DFT results

We ran GGA-PBEsol on Al substituting for Si (6-fold site) in rhombohedral ordered Sn$_{0.5}$Ge$_{1.5}$SiN$_4$ (R3m, no. 160) (sublattice concentration 1/4) and found that its lattice parameter along the a axis is 5.845 Å, its unit cell dimension c is 14.28 Å, its average distance from the dopant site to its 6 nearest neighbors is 2.011 Å and its relative change in mean atomic volume is 1.133 %.